{"compound": "Ca2AlGa7", "space_group": "C222", "method": "MS-PBEl", "calculated band gap [eV]": 0.0}
{"compound": "orthorhombic Ca3VN3", "space_group": "Cmcm", "method": "HSE06", "calculated smallest direct gap [eV]": 1.880}
{"compound": "tetragonal Fe4CoPt3", "space_group": "I4/mmm", "system": "(100) facet, 5.6 Å thick", "method": "HISS", "remark": "doubtful: it includes the strain energy of another functional's geometry", "surface energy [J/m²]": 1.7}
{"compound": "tetragonal Cu2ZnSnSe4", "space_group": "I-42m", "system": "rhodium replacing copper, with 25% rhodium", "method": "HSE06", "remark": "doubtful: the moment doesn't fit the electron count, so bands are partly filled on this k-mesh", "calculated gap between filled and empty levels [eV]": 0.000, "net spin moment of the cell [μB]": 2.249, "largest spin moment on one atom [μB]": 1.446}